## orthorhombic SrB12O19 in No. 31
HSE06 results
calculated band gap E_g: 9.04 eV

## CdP2H in P2/c
r2SCAN results
cell volume per atom: 20.6 Å^3/atom

## K4MgCrMo2O12 in P-3
r2SCAN results
crystal density: 2.97 g/cm^3
formation energy with respect to competing phases: 30 meV per atom
crystal binding energy relative to isolated atoms: 4.98 eV per atom

## orthorhombic InGd3S6 in No. 58
r2SCAN results
elongation of the Wulff shape: 1.05
equilibrium crystal shape (ECS) flatness: 1.11
percentage of total facet area from the dominant form in the equilibrium morphology: 29 %
area-weighted mean surface energy from the Wulff construction: 0.79 J/m^2
formation energy of a 5 nm nanoparticle: -1.828 eV per atom
sphericity Ψ of the equilibrium particle shape: 0.94

## hexagonal W2MgCN2 in No. 194
r2SCAN results
bulk modulus B: 314 GPa

## monoclinic Hf9Li3N11 in No. 10, (001) facet
r2SCAN results
specific surface energy: 0.41 J/m^2

## orthorhombic MoB in No. 62, (001) facet
r2SCAN results
work function Φ: 4.05 eV

## Nb3B2 in P4/mbm
MS2 results
crystal density: 7.94 g/cm^3
density of states at the Fermi level: 0.28 per eV per atom
experiment: density = 8 g/cm³ (X-ray)

## monoclinic Zn6Sr5NaO12 in No. 6
r2SCAN results
remark: the magnetic order is undecided
maximum atomic magnetic moment μ_max: 0.18 μ_B
volume magnetization μ_0M: 0.03 T
absolute spin polarisation at the Fermi level: 51 %

## orthorhombic GdSrO2F in No. 62
r2SCAN results
cell volume per atom: 16.4 Å^3/atom

## cubic Ga3Ho in No. 221, (210) facet
r2SCAN results
work function Φ: 3.37 eV

## NbGe2 in Fddd
r2SCAN results
crystal density: 8.08 g/cm^3
formation energy with respect to competing phases: 38 meV per atom
crystal binding energy relative to isolated atoms: 5.02 eV per atom
density of states at the Fermi level: 0.34 per eV per atom
experiment: NbGe2 (CrSi2 type, P6222): density = 8.295 g/cm³ (X-ray density)